Computed values

the reactant complex of the gas-phase ligand exchange Ta(CH3)F4 + Al(CH3)3 → Ta(CH3)2F3 + Al(CH3)2F, singlet
functional: ωB97X-D3(BJ)
distance between the Ta and F atoms whose bond is broken in the reaction: 1.95 Å
MBO(Ta–F) for the bond broken during the reaction: 0.74
distance between the Al and C atoms whose bond is broken in the reaction: 1.98 Å
MBO(Al–C) for the bond broken during the reaction: 1.02
Ta–C distance (bond formed in the reaction): 3.74 Å
bond order (Mayer) of the Ta–C bond formed on going from reactants to products: 0.04

the product complex of the gas-phase protolysis TaHF4 + H2 → TaH2F3 + HF, singlet
functional: ωB97X-D3(BJ)
distance between the Ta and F atoms whose bond is broken in the reaction: 2.47 Å
MBO(Ta–F) for the bond broken during the reaction: 0.19
H···H separation for the bond broken by the reaction: 2.06 Å
Mayer BO for the H-H bond that undergoes cleavage: 0.00
Ta–H distance (bond formed in the reaction): 1.77 Å
bond order (Mayer) of the Ta–H bond formed on going from reactants to products: 0.95